DFT results

CaAl2Se4 (Cccm) by r2SCAN meta-GGA => fixed-lattice temperature coefficient of the bandgap dE_g/dT around 300 K using r2SCAN phonons -0.767 meV/K